First-principles data

We ran PBEsol ΔSCF on r2SCAN+rVV10 geometries on a Cl atom (in Cl3Ti; bonded to Ti, and to 2 Zr of the surface) of the adsorbed product of the step TiCl3* → TiCl2* + Cl* (earlier: TiCl4 dissociates at its bond to Cl) on clean monoclinic ZrO2(-111) slab (coverage 0.75 × 10¹⁴ cm⁻²) (remark: its lab check passed, but had no case like this; the product may have lower forms) and found that its Cl 2p3/2 binding energy (referenced to the vacuum level of the adsorbate-free surface, calibrated to one measured line) is 203.56 eV.

When H interstitial (H_i) near the interface, o-HfO2(100) on a-Al2O3 (1.5 Å into the orthorhombic HfO2 from interface 1, bonded to 1 Hf + 1 O at charge +1, bonded to 2 Hf at charge -1) is calculated with HSE06 (remark: one site in one model; a metastable level; the H stays a proton, with its electrons on the stack's own atoms; this method missed its lab check; includes rebonding), the ε_vert(0 → +1) − E_VBM(orthorhombic HfO2) is 3.90 eV, the Franck-Condon relaxation energy in charge state +1 after the vertical transition from 0 is 1.56 eV and the ΔQ (+1/0) is 8.2 amu^½ Å.

We ran PBEsol (partly with r2SCAN force constants) + T-matrix on interstitial Ni in zinc-blende boron monophosphide (F-43m, cubic) (charge state q = 0) (remark: not checked against measurements) and found that its first (lowest) phonon-scattering resonance frequency, from phase shifts, whether sharp or broad is 3.0 THz.

When HF-mediated Al–O bond scission in the Al2O3 model cluster AlF2(H2O)-OAl(OH)2(H2O) in water (3 additional explicit water molecules, 1 M etchant, pathway in which the metal first binds the incoming group) is calculated with r2SCAN-D4/SMD//B3LYP-D4 (remark: this method missed its lab check; the change with temperature is unreliable; the metal has fewer neighbors than in many solids, so may react far more easily than its film; the metal may hold too few waters; ωB97M-V's barriers on metals are below measured ones; forms with a further bridge, which can be much lower, were left out), the log10 of the pseudo-first-order Eyring rate constant per bond in s⁻¹ at 80 °C and 1 mol/L etchant is 7.1.

When a SrZrO3-based perovskite alloy with 1 Ta on the Zr sublattice and 1 N on the O sublattice per 8 formula units (energetically preferred among sampled configurations, mechanically free, P1 structure) is calculated with r2SCAN+rVV10 (remark: not checked against measurements), the Sr weight at the conduction band minimum (CBM) is 0.06.

When a Fe-on-W substitution in trigonal tungsten hemicarbide (P-31m, trigonal) is calculated with optB86b-vdW on r2SCAN geometries (remark: not checked against measurements), the dissolution energy of Fe with elemental bulk Fe and W as reference states is 0.53 eV.

We ran r2SCAN + Kubo-Greenwood on PBEsol geometries on randomly distributed Mg_Ir substitutional defects in cubic iridium (Fm-3m, cubic) (concentration of 2.9 per 100 host sites, no thermal vibrations, isotropic average) (remark: spin-orbit coupling, which is left out, would probably raise it) and found that its residual electrical resistivity is 11.3 micro-ohm cm and its concentration-normalised residual resistivity of the defects is 3.9 μΩ cm per % of sites.

When an ordered monolayer of the silanetriol C12H25F3O3Si (O-H* + R-Si(OH)3 → O-Si(OH)2R* + H2O, R = 12,12,12-trifluorododecyl) on β-Si3N4(0001) surface bearing 6.0 OH and 6.0 NH per square nanometer (4 molecules/nm², 2 per cell) is calculated with rev-vdW-DF2 (remark: not checked against measurements; the silanes aren't cross-linked; the uncoated surface has a lower, rebuilt form), the energy of reaction per attached molecule starting from the unfunctionalised substrate and the gas (negative if downhill) is -1.10 eV and the monolayer formation energy per unit area from the uncoated surface and the gas (negative if favourable) is -4.4 eV/nm².

When the band of the Si-O stretch of OH bonded to Ir and Si (one mode per cell) at the reacting site after the step O-H* + Ir(EtCp)(cod) → O-Ir(cod)* + EtCpH (cod = 1,5-cyclooctadiene) on hydroxylated (101) face of α-cristobalite SiO2 with 4.9 OH nm⁻² present as single silanols (lateral cell size 1.6 nm²) is calculated with PBEsol (remark: another conformer than in r2SCAN+rVV10; the product may have lower forms), the avg. bond length (stretching bonds) is 1.676 Å.

When an O atom (bonded to H and O) of intact adsorbed H2O2 on clean GaAs(110) (coverage 0.74 × 10¹⁴ cm⁻²) is calculated with r2SCAN+rVV10 (remark: at best metastable, as a reacted form is lower), the interatomic distance between bonded O and H atoms is 0.99 Å, the d(O–O) is 1.45 Å and the vertical offset Δz from the highest non-H atom of the pre-adsorption surface is 1.9 Å.

When C2H6 adsorbed on Si(111), with one Cl on each top Si atom (coverage 0.87 per nm², intact) is calculated with HSE06-D3//r2SCAN+rVV10 (remark: not checked against measurements), the ΔE_ads (negative means binding) is -0.18 eV.

When the gas-phase dissociative ionization e⁻ + Zr(NMe2)3(O2CH) → Zr(NMe2)3 + O2CH⁺ (rearranged) + 2 e⁻ is calculated with r2SCAN-D4//ωB97X-D3(BJ) (remark: not checked against measurements), the 0 K thermochemical limit for the reaction is 13.14 eV.

When a Zn atom (neighbours O at 1.95, 1.97, 1.99 and 2.02 Å; nearest metal Zn at 2.90 Å; 2.44 Å from the defect) at interstitial H (charge +1; as a hydroxyl; nearest metals Zn at 2.4 Å, Zn at 2.6 Å, Zn at 3.1 Å, Ga at 3.1 Å and Zn at 3.1 Å) in a-Ga-Zn-O (cation ratio Ga:Zn = 1:5) is calculated with r2SCAN ΔSCF (remark: not checked against measurements; a learned potential made the glass; without the cell's charged background, about 0.2 eV higher per unit of positive charge), the ΔEB(Zn 2p) with respect to the pristine-film Zn average is 0.25 eV.

We ran rev-vdW-DF2//r2SCAN+rVV10 on the ligand transfer F* + MoO2Cl2 → Cl* + MoO2FCl, which hands Cl to a top La atom (originally bonded to 9 F) on LaF3(0001) (1.33 nm² cell) (remark: not checked against measurements) and found that its energy of the deepest minimum found relative to the separated reactants is -1.18 eV.

We ran ωB97X-D3(BJ) on the complex of In(CH3)F2 with Ga(CH3)2F formed when InF3 and Ga(CH3)3 exchange ligands in the gas phase (spin singlet) and found that its S − S(separated reactants) at 298 K and 1 bar is -162.3 J/(mol K), its F–Ga bond length (additional bond between the reactants) is 1.97 Å, its Mayer bond index of the additional F–Ga bond joining the two reactants is 0.46 and its Hirshfeld partial charge summed over the first reactant's atoms is -0.17 e.

When the elementary step SiH3Cl* → SiH3* + Cl* on CoSi2(111) (Si termination) with 1,4-diisopropyl-1,4-diazabutadiene pre-adsorbed at 0.7 per nm² (1.49 nm² cell, iPr-dad: 1,4-diisopropyl-1,4-diazabutadiene) is calculated with optB88-vdW//rev-vdW-DF2 (remark: not checked against measurements), the reaction energy with each species adsorbed separately is -0.72 eV.